Computed values

Within DFT-PBEsol, silver replacing rhodium (site 2 of 3) in La₂ScRh₄Si₃ in C222 (site fraction 1/12) is found to have a density of states within about 0.4 eV of the Fermi level of 0.628 states/eV per atom.
Sr₂AgZn in Amm2 was studied in PET-OMAD-S (machine-learned potential), where its shear modulus (Hill average) equals 11.80 GPa, its Young's modulus (Hill average) equals 30.90 GPa, its Poisson's ratio (Hill average) equals 0.310, its longitudinal speed of sound in a polycrystal equals 2.991 km/s, its transverse speed of sound in a polycrystal equals 1.571 km/s and its elastic Debye temperature equals 167.8 K.
NbCrCo in Amm2 was studied in DFT-PBEsol, where its density of states within about 0.4 eV of the Fermi level equals 1.192 states/eV per atom.
Within r2SCANh, In3Al2N5 in I-4m2 is found to have a calculated widest gap near the Fermi level of 1.689 eV and a calculated gap between filled and empty levels of 1.689 eV. Experiment gives Al0.40In0.60N (alloy, P63mc) an optical gap of 2.3 eV (film, 298 K, apparent gap, high residual carrier concentration, optical transmittance).
Within DFT (LDA), cobalt replacing ruthenium in RuAgCuO₄ in Imma (site fraction 1/4) is found to have a density of states within about 0.4 eV of the Fermi level of 0.682 states/eV per atom, a spin polarisation near the Fermi level of -0.66 %, a net spin moment of the cell of 0.756 μB and a largest spin moment on one atom of 0.594 μB.
Within DFT-PBEsol, a (10-11)-oriented SrAs₂O₆ surface in P6₃/mcm (slab thickness = 7.9 Å) is found to have a surface energy of 0.81 J/m2.
a (110)-oriented V₃Ru surface in Fm-3m (slab thickness = 4.2 Å) was studied in r2SCAN+SOC, where its work function equals 4.58 eV.
The (001) face of LuB₁₂ (lutetium dodecaboride) in Fm-3m (slab thickness = 11.1 Å) was studied in rev-vdW-DF2, where its work function equals 5.57 eV. In experiments on LuB12 (phase not stated), the work function is 4.3 eV (compact sample, effective value at 1900 K, thermionic emission).